Calculated properties

Q: What does B2GP-PLYP-D3(BJ)//ωB97X-D3(BJ) give for the gas-phase dissociative electron attachment e⁻ + TiH(vinyl)3 → Ti(vinyl)3⁻ (rearranged) + H (remark: not checked against measurements; a ground state's spin is unsure)?
A: The thermochemical threshold energy at 0 K is 2.10 eV.

Q: What does PBE0-D3(BJ)//ωB97X-D3(BJ) give for the gas-phase reaction e + ZrCl₃(NiPr₂) → ZrCl₂(NiPr₂)⁺ + Cl + 2e with rearrangement of the fragment ion (remark: not checked against measurements)?
A: The thermochemical threshold energy at 0 K is 11.28 eV.

Task: estimate the r2SCAN-D4//ωB97X-D3(BJ) result for the gas-phase dissociative ionization e⁻ + WCl4(OiPr)2 → WCl4(OiPr) + OiPr⁺ (rearranged) + 2 e⁻ (remark: not checked against measurements).
Answer: thermochemical threshold energy at 0 K 8.86 eV

Task: estimate the ωB97M-V//ωB97X-D3(BJ) result for the gas-phase dissociative ionization e⁻ + PtMe3(NH2) → PtMe2(NH2)⁺ + CH3 + 2 e⁻ (remark: not checked against measurements).
Answer: thermochemical threshold energy at 0 K 9.34 eV